When FrK₂Cu₃Sb₂ (space group R-3m) is calculated with hybrid DFT (HSE06), the theoretical smallest direct gap is 1.724 eV. When Rb₂CdPb (space group Cmcm) is calculated with DFT (r2SCAN), the theoretical smallest direct gap is 0.469 eV. We ran DFT-PBEsol on PbCdSTe (space group R3m) (under 1 GPa) (remark: doubtful: the gap is so narrow that the bands may be crossed or inverted) and found that its theoretical smallest direct gap is 0.515 eV. We ran DFT (r2SCAN) on Ga3B3As4P2 (space group P3m1) and found that its theoretical smallest direct gap is 0.355 eV. We ran hybrid DFT (HSE06) on Cu₂HgGeSe₃Te (space group Cm) (uniaxial strain ∥ [010]: +3.6%) (remark: doubtful) and found that its theoretical smallest direct gap is 0.284 eV. When CuAu-type copper indium sulfide (+1.6% (001) biaxial strain, out-of-plane dimension fixed) is calculated with GW (G0W0@HSE06), the theoretical smallest direct gap is 0.904 eV and the median energy of the optical transitions is 5.392 eV. In the lab, unstrained CuInS2 (chalcopyrite, I-42d) shows a band gap of 1.55 eV (direct). When PbBi₂O₄ (space group C2/m) is calculated with PBEsol+D3(BJ), the theoretical smallest direct gap is 1.361 eV. When YSiO (space group R-3m) is calculated with hybrid DFT (HSE06), the theoretical smallest direct gap is 1.557 eV, the hole mass (harmonic mean over directions) is 0.777 m_e and the median energy of the optical transitions is 4.532 eV.